First-principles data

| compound | symmetry | functional | result |
|---|---|---|---|
| cubic CdLi2Sn | F-43m | HISS | G_VRH 29.43 GPa; VRH Young's modulus 72.20 GPa; elastic tensor component C11 60.24 GPa; elastic tensor component C12 35.95 GPa; elastic tensor component C44 52.43 GPa; Poisson's ratio (Hill) 0.227 |
| BaSrCoPdN | Imma | SevenNet-0 (machine-learned potential) | G_VRH 22.02 GPa; VRH Young's modulus 58.67 GPa; highest phonon frequency at q = 0 for the cell used in the calculation 817.0 cm⁻¹; Poisson's ratio (Hill) 0.332; polycrystalline longitudinal sound velocity 3.827 km s⁻¹; transverse acoustic velocity v_T in polycrystalline form 1.919 km s⁻¹ |
| tetragonal CuGa2SrZn | I-4m2 | PET-OMAD-S (machine-learned potential) | G_VRH 27.03 GPa; VRH Young's modulus 70.52 GPa; elastic tensor component C11 121.5 GPa; elastic tensor component C12 13.16 GPa; elastic tensor component C13 44.17 GPa; elastic tensor component C33 95.21 GPa |
| Sr2AlAsO6 | Fm-3m | DFT (r2SCAN) | G_VRH 133.5 GPa; VRH Young's modulus 323.9 GPa; Poisson's ratio (Hill) 0.213; polycrystalline longitudinal sound velocity 7.961 km s⁻¹; transverse acoustic velocity v_T in polycrystalline form 4.809 km s⁻¹ |